Relaxed structures from a DFT study of a free-standing (100) film of 6 cation layers cut from monoclinic (P21/c) Hf0.5Zr0.5O2; Hf and Zr in alternate planes, with 1 HCl taken up on each face per 27 Å² cell

They can include metastable forms, forms that only their symmetry keeps from distorting, and reference structures, such as a clean host or a free molecule. Many lattices were held, and may come from another functional. Learned potentials proposed many of the starting structures, and made any amorphous part.

A film (2 Cl, 2 H, 6 Hf, 24 O and 6 Zr atoms), relaxed in r2SCAN+rVV10:
40
Lattice="5.2088 0 0 0 5.2685 0 0 0 30.6" pbc="T T F"
H 0.998 1.267 7.021
Cl 3.978 2.799 7.065
O 1.199 1.434 7.947
O 1.464 4.142 8.073
Hf 0.228 2.964 9.002
Zr 2.325 0.209 9.192
O 3.931 4.199 9.928
O 3.873 1.561 9.985
O 1.317 1.69 10.427
O 1.266 4.308 10.591
Hf 2.83 2.945 11.346
Zr 4.971 0.349 11.373
O 4.363 2.122 12.415
O 3.422 4.729 12.367
O 0.816 0.291 13.147
O 1.771 2.896 13.107
Zr 2.389 4.699 14.146
Hf 0.228 2.068 14.164
O 3.868 0.736 15.008
O 3.958 3.348 15.019
O 1.268 3.465 15.535
O 1.357 0.853 15.556
Hf 2.828 2.137 16.409
Zr 4.988 4.766 16.399
O 4.371 1.281 17.434
O 3.412 3.93 17.425
O 1.771 2.094 18.173
O 0.824 4.72 18.167
Hf 0.243 1.219 19.186
Zr 2.385 3.895 19.211
O 3.961 2.507 19.952
O 3.924 5.165 20.124
O 1.369 0.039 20.577
O 1.286 2.624 20.636
Hf 2.888 1.354 21.295
Zr 4.97 3.87 21.625
O 3.677 2.737 22.466
O 3.945 0.185 22.612
H 4.095 0.378 23.542
Cl 1.19 4.079 23.579
